According to r2SCAN, hexagonal iron germanide in P6/mmm, hexagonal has an E_f of 0.01 eV atom⁻¹.